Computed values

Sc6Ag5Zn (space group Cmmm) by r2SCAN -> 3d-projected electron count per Sc site in the occupied bands 1.9, Sc 3d-band center vs. E<sub>F</sub> (occupied states) -1.73 eV, 4d-projected electron count per Ag site in the occupied bands 9.7, Ag 4d-band center vs. E<sub>F</sub> (occupied states) -5.38 eV, 3d-projected electron count per Zn site in the occupied bands 9.9, Zn 3d-band center vs. E<sub>F</sub> (occupied states) -7.20 eV
CH5N5O6PbS (space group P-1) by r2SCAN+rVV10 -> 2p-projected electron count per O site in the occupied bands 4.5, oxygen 2p band centre (filled states only, valence band top at zero) -3.96 eV
tetragonal potassium borohydride by r2SCAN -> 3p-projected electron count per K site in the occupied bands 6.0, potassium 3p band centre (filled states only, valence band top at zero) -10.83 eV, 2p-projected electron count per B site in the occupied bands 2.9, boron 2p band centre (filled states only, valence band top at zero) -0.64 eV, 1s-projected electron count per H site in the occupied bands 1.0, hydrogen 1s band centre (filled states only, valence band top at zero) -1.81 eV
Na<sub>3</sub>PtGa<sub>3</sub>O<sub>8</sub> (space group #166) by r2SCAN -> 5d-projected electron count per Pt site in the occupied bands 7.7, platinum 5d band centre (filled states only, valence band top at zero) -3.14 eV, 4s-projected electron count per Ga site in the occupied bands 0.6, gallium 4s band centre (filled states only, valence band top at zero) -5.53 eV, 4p-projected electron count per Ga site in the occupied bands 0.7, gallium 4p band centre (filled states only, valence band top at zero) -3.79 eV
Y<sub>2</sub>Pd (space group #139) by r2SCAN -> 4d-projected electron count per Y site in the occupied bands 2.0, Y 4d-band center vs. E<sub>F</sub> (occupied states) -1.64 eV, 4d-projected electron count per Pd site in the occupied bands 9.3, Pd 4d-band center vs. E<sub>F</sub> (occupied states) -3.42 eV
CsSnI<sub>4</sub> (space group #63) by r2SCAN+rVV10 -> 5p-projected electron count per Cs site in the occupied bands 6.0, Cs 5p-band center vs. E<sub>F</sub> (occupied states) -8.26 eV, 5s-projected electron count per Sn site in the occupied bands 1.6, Sn 5s-band center vs. E<sub>F</sub> (occupied states) -6.96 eV, 5p-projected electron count per Sn site in the occupied bands 2.0, 5p-projected electron count per I site in the occupied bands 5.3
Ca<sub>5</sub>AsN<sub>5</sub> (space group #57) by r2SCAN -> 4s-projected electron count per As site in the occupied bands 1.1, arsenic 4s band centre (filled states only, valence band top at zero) -13.06 eV, 4p-projected electron count per As site in the occupied bands 1.4, arsenic 4p band centre (filled states only, valence band top at zero) -4.07 eV, 2p-projected electron count per N site in the occupied bands 4.7, nitrogen 2p band centre (filled states only, valence band top at zero) -1.42 eV
Co<sub>2</sub>ZnGa<sub>5</sub> (space group #84) by r2SCAN -> 4p-projected electron count per Ga site in the occupied bands 2.2, Ga 4p-band center vs. E<sub>F</sub> (occupied states) -4.25 eV
Ti<sub>4</sub>InSnN<sub>2</sub> (space group #187) by r2SCAN -> 5s-projected electron count per Sn site in the occupied bands 1.4, Sn 5s-band center vs. E<sub>F</sub> (occupied states) -8.15 eV, 5p-projected electron count per Sn site in the occupied bands 2.8, Sn 5p-band center vs. E<sub>F</sub> (occupied states) -4.10 eV, 2p-projected electron count per N site in the occupied bands 4.1, N 2p-band center vs. E<sub>F</sub> (occupied states) -5.68 eV
SrRu<sub>2</sub>O<sub>6</sub> (space group #162) by r2SCAN -> 4d-projected electron count per Ru site in the occupied bands 5.6, ruthenium 4d band centre (filled states only, valence band top at zero) -4.25 eV, 2p-projected electron count per O site in the occupied bands 4.9, oxygen 2p band centre (filled states only, valence band top at zero) -3.43 eV
Rb2ReO4 (space group C2/m) by r2SCAN -> 4p-projected electron count per Rb site in the occupied bands 6.0, rubidium 4p band centre (filled states only, valence band top at zero) -11.73 eV, 5d-projected electron count per Re site in the occupied bands 4.2, rhenium 5d band centre (filled states only, valence band top at zero) -6.71 eV, 2p-projected electron count per O site in the occupied bands 4.9, oxygen 2p band centre (filled states only, valence band top at zero) -5.01 eV
Li<sub>2</sub>Ni<sub>3</sub>GaO<sub>8</sub> (space group #12) by r2SCAN+U -> 2p-projected electron count per O site in the occupied bands 4.9, oxygen 2p band centre (filled states only, valence band top at zero) -3.59 eV
Ti<sub>3</sub>IrCu<sub>2</sub> (space group #65) by r2SCAN -> 3d-projected electron count per Ti site in the occupied bands 2.9, Ti 3d-band center vs. E<sub>F</sub> (occupied states) -2.15 eV, 5d-projected electron count per Ir site in the occupied bands 8.0, Ir 5d-band center vs. E<sub>F</sub> (occupied states) -3.75 eV, 3d-projected electron count per Cu site in the occupied bands 9.6, Cu 3d-band center vs. E<sub>F</sub> (occupied states) -3.58 eV
C<sub>15</sub>H<sub>15</sub>NO (space group #4) by r2SCAN+rVV10 -> 2p-projected electron count per C site in the occupied bands 2.8, carbon 2p band centre (filled states only, valence band top at zero) -4.05 eV, 1s-projected electron count per H site in the occupied bands 0.7, hydrogen 1s band centre (filled states only, valence band top at zero) -5.40 eV, 2p-projected electron count per O site in the occupied bands 4.7, oxygen 2p band centre (filled states only, valence band top at zero) -3.07 eV
Sc<sub>6</sub>NiGa<sub>5</sub> (space group #65) by r2SCAN -> 3d-projected electron count per Sc site in the occupied bands 1.9, Sc 3d-band center vs. E<sub>F</sub> (occupied states) -2.01 eV, 3d-projected electron count per Ni site in the occupied bands 8.8, Ni 3d-band center vs. E<sub>F</sub> (occupied states) -2.17 eV, 4s-projected electron count per Ga site in the occupied bands 1.2, Ga 4s-band center vs. E<sub>F</sub> (occupied states) -6.79 eV
Cr2Al (space group I4/mmm) by r2SCAN -> 3d-projected electron count per Cr site in the occupied bands 5.1, Cr 3d-band center vs. E<sub>F</sub> (occupied states) -2.55 eV, 3p-projected electron count per Al site in the occupied bands 2.4, Al 3p-band center vs. E<sub>F</sub> (occupied states) -3.74 eV
TlCrWO<sub>6</sub> (space group #149) by r2SCAN+U -> 6s-projected electron count per Tl site in the occupied bands 0.7, thallium 6s band centre (filled states only, valence band top at zero) -6.34 eV, 6p-projected electron count per Tl site in the occupied bands 0.6, thallium 6p band centre (filled states only, valence band top at zero) -4.55 eV, 3d-projected electron count per Cr site in the occupied bands 4.1, chromium 3d band centre (filled states only, valence band top at zero) -2.14 eV
Cs<sub>3</sub>SnPSe<sub>7</sub> (space group #2) by r2SCAN+rVV10 -> 4p-projected electron count per Se site in the occupied bands 4.6, selenium 4p band centre (filled states only, valence band top at zero) -1.79 eV
K<sub>3</sub>CeNp<sub>2</sub>Te<sub>6</sub> (space group #12) by r2SCAN+rVV10 -> 5f-projected electron count per Np site in the occupied bands 4.2, neptunium 5f band centre (filled states only, valence band top at zero) -0.72 eV, 5s-projected electron count per Te site in the occupied bands 1.7, tellurium 5s band centre (filled states only, valence band top at zero) -10.58 eV, 5p-projected electron count per Te site in the occupied bands 4.7, tellurium 5p band centre (filled states only, valence band top at zero) -2.18 eV
BaAu<sub>2</sub>Zn<sub>2</sub>In (space group #164) by r2SCAN -> 5s-projected electron count per In site in the occupied bands 1.6, In 5s-band center vs. E<sub>F</sub> (occupied states) -5.60 eV, 5p-projected electron count per In site in the occupied bands 2.9, In 5p-band center vs. E<sub>F</sub> (occupied states) -3.46 eV
ScCo<sub>2</sub>Ga (space group #123) by r2SCAN -> 4p-projected electron count per Ga site in the occupied bands 2.7, Ga 4p-band center vs. E<sub>F</sub> (occupied states) -3.33 eV
Ni<sub>6</sub>IrZn (space group #123) by r2SCAN -> 3d-projected electron count per Ni site in the occupied bands 8.8, Ni 3d-band center vs. E<sub>F</sub> (occupied states) -2.22 eV, 5d-projected electron count per Ir site in the occupied bands 8.1, Ir 5d-band center vs. E<sub>F</sub> (occupied states) -3.67 eV, 3d-projected electron count per Zn site in the occupied bands 10, Zn 3d-band center vs. E<sub>F</sub> (occupied states) -7.43 eV
VCrMnRu (space group #216) by r2SCAN -> 3d-projected electron count per V site in the occupied bands 3.9, V 3d-band center vs. E<sub>F</sub> (occupied states) -2.24 eV, 3d-projected electron count per Cr site in the occupied bands 5.0, Cr 3d-band center vs. E<sub>F</sub> (occupied states) -2.56 eV, 3d-projected electron count per Mn site in the occupied bands 5.5, Mn 3d-band center vs. E<sub>F</sub> (occupied states) -3.12 eV
Au<sub>5</sub>In<sub>2</sub> (space group #15) by r2SCAN -> 5d-projected electron count per Au site in the occupied bands 9.7, Au 5d-band center vs. E<sub>F</sub> (occupied states) -4.68 eV, 5s-projected electron count per In site in the occupied bands 1.3, In 5s-band center vs. E<sub>F</sub> (occupied states) -6.06 eV, 5p-projected electron count per In site in the occupied bands 2.4, In 5p-band center vs. E<sub>F</sub> (occupied states) -4.15 eV
PdSeS (space group #19) by r2SCAN+rVV10 -> 4d-projected electron count per Pd site in the occupied bands 8.9, palladium 4d band centre (filled states only, valence band top at zero) -3.45 eV, 4p-projected electron count per Se site in the occupied bands 4.1, selenium 4p band centre (filled states only, valence band top at zero) -4.51 eV, 3p-projected electron count per S site in the occupied bands 4.3, sulfur 3p band centre (filled states only, valence band top at zero) -4.67 eV
Y<sub>2</sub>Sc<sub>3</sub> (space group #139) by r2SCAN -> 4d-projected electron count per Y site in the occupied bands 2.1, Y 4d-band center vs. E<sub>F</sub> (occupied states) -0.92 eV, 3d-projected electron count per Sc site in the occupied bands 1.8, Sc 3d-band center vs. E<sub>F</sub> (occupied states) -0.82 eV
Zr2Co3Ga4 (space group Fmmm) by r2SCAN -> 4p-projected electron count per Ga site in the occupied bands 2.3, Ga 4p-band center vs. E<sub>F</sub> (occupied states) -3.50 eV
Ta4OTe9I4 (space group C2/c) by r2SCAN+rVV10 -> 5p-projected electron count per Te site in the occupied bands 4.0, tellurium 5p band centre (filled states only, valence band top at zero) -3.19 eV, 5p-projected electron count per I site in the occupied bands 5.3, iodine 5p band centre (filled states only, valence band top at zero) -2.72 eV
Tb<sub>3</sub>SiBr<sub>3</sub> (space group #214) by r2SCAN+rVV10 -> 5d-projected electron count per Tb site in the occupied bands 2.1, Tb 5d-band center vs. E<sub>F</sub> (occupied states) -3.02 eV, 3p-projected electron count per Si site in the occupied bands 3.1, Si 3p-band center vs. E<sub>F</sub> (occupied states) -2.33 eV, 4p-projected electron count per Br site in the occupied bands 5.3, Br 4p-band center vs. E<sub>F</sub> (occupied states) -5.94 eV
C<sub>5</sub>H<sub>6</sub>ClNO<sub>5</sub> (space group #2) by r2SCAN+rVV10 -> 2p-projected electron count per C site in the occupied bands 2.8, carbon 2p band centre (filled states only, valence band top at zero) -5.20 eV, 1s-projected electron count per H site in the occupied bands 0.6, hydrogen 1s band centre (filled states only, valence band top at zero) -6.67 eV, 2p-projected electron count per O site in the occupied bands 4.7, oxygen 2p band centre (filled states only, valence band top at zero) -3.67 eV
NbRhPdPt (space group #119) by r2SCAN -> 4d-projected electron count per Nb site in the occupied bands 4.0, Nb 4d-band center vs. E<sub>F</sub> (occupied states) -3.11 eV, 4d-projected electron count per Rh site in the occupied bands 8.3, Rh 4d-band center vs. E<sub>F</sub> (occupied states) -2.57 eV, 4d-projected electron count per Pd site in the occupied bands 9.2, Pd 4d-band center vs. E<sub>F</sub> (occupied states) -3.42 eV
Fr2TiS3 (space group Cmcm) by r2SCAN+rVV10 -> 3d-projected electron count per Ti site in the occupied bands 2.6, 3p-projected electron count per S site in the occupied bands 4.9, sulfur 3p band centre (filled states only, valence band top at zero) -1.74 eV